Computed values

Q: What does DFT (LDA) give for Sn4Hg2SeS2Te3 in Pm (remark: doubtful: it includes the strain energy of another functional's geometry)?
A: The energy of mixing from Sn4Hg2S3Te3 and Sn4Hg2Se3Te3 in the Pm structure is 4.735 meV/atom.